We ran r²SCAN+D3(BJ) on LiO8 in Cm (+4.5% shear strain between [010] and [100]) (remark: doubtful: the cells may differ in a second way, such as a distortion that only some of them made, so their differences needn't come from the stated change) and found that its D(E) averaged from about 0.2 eV below to about 0.2 eV above EF is 0.292 states/eV per atom.
We ran ωB97X on Al2AuAgO4 in P-6m2 (+1% [0001] uniaxial strain) and found that its computed minimum direct band gap is 7.017 eV.